First-principles data

When the (0 0 1) B1 plutonium monoantimonide surface (6.2 Å thick) is calculated with hybrid DFT (HSE06), the calculated band gap is 0.00 eV.
We ran DFT (r2SCAN) on PtAu2Cu3 (space group C2/m) and found that its density of states within about 0.4 eV of the Fermi energy is 0.286 states/eV per atom.
When CsRb3Te2Cl8Br4 (space group P-4m2) is calculated with PET-MAD-S 1.6 (machine-learned potential), the V/N is 32.7 Å³/atom.
When the (0 1 0) CaMgNi2In4 surface (space group Amm2) (8.4 Å thick) is calculated with DFT (r2SCAN), the work function φ is 3.87 eV.
When Pb6S2Se3Te (space group P-3m1) is calculated with HISS, the calculated largest energy gap near the Fermi level is 0.947 eV and the calculated occupied-unoccupied gap is 0.947 eV.
We ran DFT (PBEsol) on a slab cut parallel to the (010) plane of dicopper tin trisulfide (Cu2SnS3) (thickness t ≈ 11 Å (ordered-cell indices), Te substitution at the outermost S sites) and found that its mean distance to the closest neighbouring atom is 2.293 Å, its thickness excluding van der Waals radii is 10.89 Å and its substituent–host nearest-neighbor distance in the film is 2.496 Å.
When neutral Vac_Te (site 2 of 3) in HfZr2Se3Te3 (space group P3m1) (36-atom supercell, referenced to the pure elements) is calculated with HSE06+D3(BJ) (remark: doubtful: it includes the strain energy of another functional's geometry), the formation energy is 3.66 eV.
We ran DFT (r2SCAN) on the (1 1 0) Ag5Ga4 surface (space group I4/mmm) (21.0 Å thick) and found that its density of states within about 0.2 eV of the Fermi energy is 0.297 states/eV per atom.